{"formula": "PbGe2Te3", "sg": "Cm", "case": "-1% biaxial strain in the (001) plane", "xc": "DFT-LDA", "elastic strain energy [meV atom⁻¹]": 1.002, "average in-plane normal stress (+ tensile, − compressive) [GPa]": -0.507}
{"formula": "Mg₂CaSb₂", "sg": "P-3m1", "case": "+1% uniaxial deformation along [11-20]", "xc": "PET-OMat-S (machine-learned potential)", "elastic strain energy [meV atom⁻¹]": 0.549, "uniaxial stress (+ tensile, − compressive) [GPa]": 0.615}
{"formula": "TiIn₂F₆", "sg": "C2/m", "case": "+1.5% shear, axes [001] and [010]", "xc": "r2SCAN meta-GGA", "remark": "doubtful: it relaxed to a cell whose proportions differ from the given one's by over 8%", "elastic strain energy [meV atom⁻¹]": 0.048, "shearing stress [GPa]": 0.057}
{"formula": "ordered AlP₀.₅Sb₀.₅", "sg": "R3m", "case": "(0001) biaxial strain, ε = +1.2%", "xc": "PET-OMat-S (machine-learned potential)", "elastic strain energy [meV atom⁻¹]": 2.840, "average in-plane normal stress (+ tensile, − compressive) [GPa]": 1.501}
{"formula": "SnSi₂Ge₃", "sg": "P3m1", "case": "(0001) biaxial strain, ε = -1.5%", "xc": "r2SCAN meta-GGA", "elastic strain energy [meV atom⁻¹]": 6.080, "average in-plane normal stress (+ tensile, − compressive) [GPa]": -2.651}
{"formula": "MgO (magnesium oxide)", "sg": "Fm-3m", "case": "ε = +2% along [001], all other strain components zero", "xc": "LAK", "elastic strain energy [meV atom⁻¹]": 3.049, "uniaxial stress (+ tensile, − compressive) [GPa]": 5.554}
{"formula": "AlNbO₄ (aluminum niobate)", "sg": "Cmmm", "case": "ε = +3% along [100], all other strain components zero", "xc": "r2SCAN meta-GGA", "elastic strain energy [meV atom⁻¹]": 16.34, "uniaxial stress (+ tensile, − compressive) [GPa]": 16.90}
{"formula": "Cd4ZnSeTe4", "sg": "I-4m2", "case": "-0.75% biaxial strain in the (001) plane", "xc": "r2SCAN meta-GGA", "elastic strain energy [meV atom⁻¹]": 0.513, "average in-plane normal stress (+ tensile, − compressive) [GPa]": -0.341}
{"formula": "In₂O₃ (indium oxide)", "sg": "C2/m", "case": "+3% uniaxial deformation along [100]", "xc": "DFT (PBEsol)", "elastic strain energy [meV atom⁻¹]": 3.317, "uniaxial stress (+ tensile, − compressive) [GPa]": 2.862}
{"formula": "LiCu3TiTe4", "sg": "P-43m", "case": "+3% biaxial strain in the (111) plane", "xc": "DFT (PBEsol)", "elastic strain energy [meV atom⁻¹]": 7.820, "average in-plane normal stress (+ tensile, − compressive) [GPa]": 1.732}
{"formula": "Sn₃GeS₂Se₆", "sg": "P3m1", "case": "+1.6% biaxial strain parallel to (0001), zero out-of-plane strain", "xc": "DFT-LDA", "elastic strain energy [meV atom⁻¹]": 5.649, "average in-plane normal stress (+ tensile, − compressive) [GPa]": 2.342}
{"formula": "Mg2Al2S3Te2", "sg": "P-3m1", "case": "-1.6% biaxial strain in the (0001) plane", "xc": "r2SCAN+D3(BJ)", "elastic strain energy [meV atom⁻¹]": 4.715, "average in-plane normal stress (+ tensile, − compressive) [GPa]": -2.036}
{"formula": "ZnO", "sg": "P42/mnm", "case": "+2.4% uniaxial strain along [001], other dimensions held", "xc": "rigid-ion Morse (force field)", "elastic strain energy [meV atom⁻¹]": 4.970, "uniaxial stress (+ tensile, − compressive) [GPa]": 5.341}
{"formula": "hexagonal-diamond Ge", "sg": "P63/mmc", "case": "+2.4% biaxial strain in the (11-20) plane, other dimensions held", "xc": "Tersoff (force field)", "elastic strain energy [meV atom⁻¹]": 14.72, "average in-plane normal stress (+ tensile, − compressive) [GPa]": 4.109}
{"formula": "ZnTe (zinc telluride)", "sg": "P6₄22", "case": "ε = +2.25% along [0001], all other strain components zero", "xc": "LAK", "elastic strain energy [meV atom⁻¹]": 4.012, "uniaxial stress (+ tensile, − compressive) [GPa]": 1.979}
{"formula": "zincblende cadmium selenide", "sg": "F-43m", "case": "-1% uniaxial deformation along [110]", "xc": "WC", "elastic strain energy [meV atom⁻¹]": 0.396, "uniaxial stress (+ tensile, − compressive) [GPa]": -0.444}
{"formula": "PbO₂ (lead dioxide)", "sg": "I4/m", "case": "-3% uniaxial deformation along [110]", "xc": "DFT (PBEsol)", "elastic strain energy [meV atom⁻¹]": 1.447, "uniaxial stress (+ tensile, − compressive) [GPa]": -0.896}
{"formula": "ordered Ge₀.₅Si₀.₅O₂", "sg": "Cmmm", "case": "+4.5% shear, axes [001] and [100]", "xc": "LAK", "elastic strain energy [meV atom⁻¹]": 13.07, "shearing stress [GPa]": 10.68}
{"formula": "MgZn4S4Se", "sg": "R3m", "case": "+2% biaxial strain in the (0001) plane", "xc": "r2SCAN meta-GGA", "elastic strain energy [meV atom⁻¹]": 7.149, "average in-plane normal stress (+ tensile, − compressive) [GPa]": 2.680}
{"formula": "Ga₂In₂Ba", "sg": "I4/mmm", "case": "(110) biaxial strain, ε = +1.2%", "xc": "PET-MAD-S 1.6 (machine-learned potential)", "elastic strain energy [meV atom⁻¹]": 2.080, "average in-plane normal stress (+ tensile, − compressive) [GPa]": 1.032}
{"formula": "Si (silicon)", "sg": "Ia-3", "case": "+1.5% biaxial strain parallel to (110), zero out-of-plane strain", "xc": "PET-OMat-S (machine-learned potential)", "elastic strain energy [meV atom⁻¹]": 5.125, "average in-plane normal stress (+ tensile, − compressive) [GPa]": 2.892}
{"formula": "ordered In₀.₇₅Al₀.₂₅As", "sg": "P3m1", "case": "(0001) biaxial strain, ε = +0.75%", "xc": "PET-OMAD-S (machine-learned potential)", "elastic strain energy [meV atom⁻¹]": 1.078, "average in-plane normal stress (+ tensile, − compressive) [GPa]": 0.847}
{"formula": "rocksalt indium monoselenide", "case": "(001) biaxial strain, ε = +0.75%", "xc": "optB88-vdW", "remark": "doubtful: the k-mesh, or the interpolation on it, may be too coarse", "elastic strain energy [meV atom⁻¹]": 0.954, "average in-plane normal stress (+ tensile, − compressive) [GPa]": 0.593}
{"formula": "MoN (molybdenum mononitride)", "sg": "P6₃/mmc", "case": "(11-20) biaxial strain, ε = -1.2%", "xc": "SevenNet-0 (machine-learned potential)", "elastic strain energy [meV atom⁻¹]": 4.839, "average in-plane normal stress (+ tensile, − compressive) [GPa]": -6.322}